Computed values

formula; symmetry; case; functional; remark; result
Cu2HgSnSe2Te2; C2; -; DFT-PBEsol; -; elastic Debye temperature 193.4 K
Zr2AgCd; P4/mmm, tetragonal; in the unit cell of Zr2AgZn; DFT-HSE06; -; lowest optical phonon at the zone centre (negative if imaginary) 105.1 cm⁻¹
ScTiNi4Al2; P4/mmm, tetragonal; -; DFT-r2SCAN; -; volume 13 Å³ per atom
Fe2Pd4CuPt; Cmmm, orthorhombic; under 16 GPa; DFT-HSE06; without LO-TO splitting; highest zone-center phonon frequency 277 cm⁻¹
VFeCoAl; F-43m, cubic; -; DFT (LDA); -; "density of states within about 0.2 eV of the Fermi level 1.114 states/eV per atom; mean Fermi velocity 1.581 10⁵ m/s; spin polarisation near the Fermi level 34.55 %; largest spin moment on one atom 0.359 μB"
Pb4MgS3Se2; I4mm; on the lattice of Pb4CdS3Se2; DFT-r2SCAN; -; calculated band gap 1.1 eV
NbAu; P4/nmm, tetragonal; -; rev-vdW-DF2; -; lowest optical phonon at the zone centre (negative if imaginary) 45.40 cm⁻¹
Ti3C2Sn MAX phase; P6_3/mmc, hexagonal; -; DFT-r2SCAN; -; resistivity at 300 K 16 μΩ cm
CrF6; R-3, rhombohedral; under 1 GPa; vdW-DF3-opt2; -; volume 12 Å³ per atom
NaLi2BiI6; R3; +3% biaxial strain in the (0001) plane; DFT-r2SCAN; -; "energy relative to the unstrained cell 5.670 meV/atom; mean in-plane stress, positive in tension 0.804 GPa"
SrPbSO6; P312, trigonal; in the unit cell of CaPbSO6; DFT-PBEsol; without LO-TO splitting; highest zone-center phonon frequency 745 cm⁻¹
AlBN2; Cm, monoclinic; +1.5% biaxial strain parallel to (001), zero out-of-plane strain; r2SCAN+rVV10; -; "mean distance to the nearest neighbour 1.594 Å; shortest distance from N to its first shell of neighbours 1.500 Å; longest distance from N to its first shell of neighbours 1.527 Å"